Formula & Case & Theory & Remark & Result \\
\hline
a free-standing (101) film of 3 cation layers cut from tetragonal (P42/nmc) HfO2 & indexed on a 3.6 × 3.6 × 5.2 Å cell, with 4 H2O taken up on each face per 45 Å² cell & LDA on r²SCAN+rVV10 geometries & the same calculation in r2SCAN+rVV10 missed its lab check; it may have no barrier to the lower form; only metastable & surface energy (mean of both faces, relative to the crystal and free H2O at 0 K) -0.67 J/m²; energy change from the bare film (per H2O taken up, negative if favorable) -1.494 eV \\
a free-standing (101) film of 5 cation layers cut from tetragonal (P42/nmc) ZrO2 & indexed on a 3.6 × 3.6 × 5.2 Å cell, with 1 × (3 O replaced by 2 N) on each face per 45 Å² cell & LDA on r²SCAN+rVV10 geometries & not checked against measurements; it may have no barrier to the lower form; only metastable & surface energy (mean of both faces, relative to the crystal and free NH3 and H2O at 0 K) 3.15 J/m²; energy relative to the bulk monoclinic (P21/c) phase and free NH3 and H2O at 0 K 948.0 meV per cation; energy change from the bare film (per 3 O replaced by 2 N, taking up NH3 and giving off H2O, negative if favorable) 4.928 eV; magnitude of the difference between its faces' vacuum levels 0.32 eV \\